Simulation summary

Within HISS, an In dangling-bond defect (two In–P back bonds, one In–O) in the interfacial region of Al₂O₃ on In-terminated InP(001) (0.4 Å into the InP from interface 2, the lower cation-terminated (001) face of InP against Al2O3, total charge +1, reaction: In-H + H on an anion → bare In + H2) (remark: one path at one site in one model; not checked against measurements) is found to have a reactant-state energy relative to the separated neutral dangling bond, H₂ gas molecule and hole at the top of the InP valence band of -2.28 eV and an ETS relative to isolated DB⁰ + H₂(g) + h⁺ at the InP VBM of -1.44 eV.